First-principles data

## diamond cubic Si (space group Fd-3m), interstitial F, charge -1, no free-carrier scattering, 1e20 defects/cm³
HSE06 (partly with r²SCAN force constants) + T-matrix and Boltzmann transport results
remark: the same calculation in r2SCAN missed its lab check on dopants that give free carriers
phononic thermal conductivity k_ph at 200 K: 179 W/mK
phononic thermal conductivity k_ph at 400 K: 83.3 W/mK
phononic thermal conductivity k_ph at 600 K: 55.5 W/mK